rhombohedral AcCsS2 (11-20) [R3m], 6.6 Å thick layer; r2SCAN+rVV10; surface energy 0.75 J/m2
tetragonal GaInYLa (1 1 0) [P4mm], 13.0 Å thick layer; LDA (remark: doubtful: it includes the strain energy of another functional's geometry); surface energy 1.10 J/m2